Computed values

Crystal	Space group	Case	Theory	Remark	Result	measured
TaFeP	Pnma, orthorhombic	-	r2SCAN	-	density of states within about 0.4 eV of the Fermi level 0.363 states/eV per atom	-
Zr₆PdIn(100) surface	I4/mmm, tetragonal	4.4 Å thick	PBEsol	-	calculated band gap 0.0 eV	-
Rh₆Zn₅B	Immm, orthorhombic	-	vdW-DF2	doubtful: it includes the strain energy of another functional's geometry	formation energy -0.1 eV/atom	-
chalcopyrite CuBS₂	-	Al_B center, 1 out of 10	r²SCAN+D3(BJ)	-	substitution energy -1.5 eV	-
Sc₄NS	C2/m, monoclinic	Cl_N center, 1 out of 6	HSE06	-	density of states within about 0.4 eV of the Fermi level 0.503 states/eV per atom	-
MgY₂S₃	-	(100) slab, ≈8-Å-thick layer, film plane {110} in the underlying cubic frame, outermost Y exchanged for Sc	HSE06	-	work function 2.9 eV	-
Cu₂SiS₃	Imm2, orthorhombic	-	r2SCAN	-	lattice constant a 3.634 Å; lattice constant b 10.92 Å; lattice constant c 5.273 Å; density 3.990 g/cm³; mean distance to the nearest neighbour 2.182 Å; mean distance from Si to its 4 nearest neighbours 2.180 Å	Cu2SiS3 (wurtzite, P63mc): density 3.81 g/cm³ (300 K, high-temperature allotrope)
Sr₂NH(10-10) surface	R-3m, rhombohedral	5.4 Å thick	PBEsol	-	surface energy 0.9 J/m2	-
BaMgAuAg	R3m, rhombohedral	-	PBEsol	-	bulk modulus 42 GPa	-
Ti₆Ni₇Al₁₆	Fm-3m, cubic	v_Al⁰ center (12-fold site), vs. pure elements, 29 atoms/cell	r2SCAN	-	formation energy 2.5 eV	-
MnFe	R-3m	(11-20) surface, 6.1 Å film	MEAM (force field)	-	surface energy 1.9 J/m2	-
chalcopyrite CuGaS₂	I-42d, tetragonal	Ti_Ga center, 25% Ti doping	PBEsol+U	-	calculated gap between filled and empty levels 0.000 eV	-
Cu6Zn	R-3	-	SevenNet-0 (machine-learned potential)	-	lowest optical phonon at the zone centre (negative if imaginary) 114.6 cm⁻¹	-
Rh₂Ga₅	C2/c, monoclinic	-	BEEF-vdW	-	density of states within about 0.4 eV of the Fermi level 0.239 states/eV per atom	-
AlBNP(11-20) surface	P3m1, trigonal	4.7 Å thick	TPSS	doubtful: it includes the strain energy of another functional's geometry	surface energy 1.4 J/m2	-
HgSbTeI	Cm, monoclinic	-	PBEsol	-	bulk modulus 20 GPa	-
Bi₂Se₃(0001) surface	R-3c, rhombohedral	9.7 Å thick	PBEsol	-	electron affinity 3.9 eV	-
SrLa₃Au₄	P4/mmm, tetragonal	-	AM05	-	density of states within about 0.4 eV of the Fermi level 0.812 states/eV per atom	-
Mg₄Au₂In	R-3m, rhombohedral	Mgᵢ⁰ center, 28 atoms/cell	revTPSS	-	density of states within about 0.4 eV of the Fermi level 0.311 states/eV per atom	-
LaAg2Al2	I4/mmm	(100) surface, 9.0 Å film	HSE06	-	work function 3.7 eV	-
In₄Ag₃AuAs₈	P-1, triclinic	-	PET-MAD-S 1.6 (machine-learned potential)	doubtful: it relaxed to a cell whose proportions differ from the given one's by over 8%	volume 23 Å³/atom	-
Ta₄CoSi	I422, tetragonal	-	PBEsol	-	volume 15 Å³/atom	-
HfZr₂C₂N	P3m1, trigonal	v_C⁰ center (next to 3 Hf and 3 Zr), vs. pure elements, 24 atoms/cell	r2SCAN	-	formation energy 2.2 eV	-
YNi₄P₂(001) surface	P4₂/mnm, tetragonal	5.3 Å thick	PBEsol	-	surface energy 2.0 J/m2	-
CaTiN₂	Pmmn, orthorhombic	Si_N center (6-fold site), 1 out of 16	BLYP	doubtful: it includes the strain energy of another functional's geometry	substitution energy 4.7 eV	-
W₂Cr(110) surface	I4/mmm, tetragonal	10.8 Å thick	HSE06	-	density of states within about 0.2 eV of the Fermi level 0.553 states/eV per atom	-
B20 PtAl	-	-	HSE06	-	density of states within about 0.4 eV of the Fermi level 0.184 states/eV per atom	-
Rh2Co3	I4/mmm	-	PBEsol	-	net magnetic moment 1.0 μB/atom	-
CdO(0001) surface	P6₃/mmc, hexagonal	9.5 Å thick	HSE06	-	ionization energy 6.0 eV	-
PdAl	-	(110) film, about 10 Å thick, with In for the outermost Al	rMS-RPBEl	-	calculated band gap 0.0 eV	-
Ge₄S₆TeSe	-	nanosheet	HSE06	-	calculated band gap 0.0 eV	-
rutile (TiO₂)	-	Br_O center, 1 out of 32	HSE06	doubtful: the cell isn't fully relaxed	calculated widest gap near the Fermi level 2.148 eV; calculated gap between filled and empty levels 1.112 eV; net spin moment of the cell 1 μB; largest spin moment on one atom 0.691 μB	undoped TiO2 (rutile, P42/mnm): band gap 3.05 eV (298 K)